amorphous HfO2 with 6.7 F per nm², surface O atom (bonded to Hf, and to W of the adsorbate; 2.6 Å below the adsorbate-free surface's top heavy atom) beside intact adsorbed WF6, coverage 0.84 per nm² by r2SCAN+rVV10 (remark: one small patch, and a learned potential made the glass; the surface is metastable, as it has a lower form; a bond of the surface opens) => bonded O–Hf distance 2.29 Å, bond length between surface O and adsorbate W 1.80 Å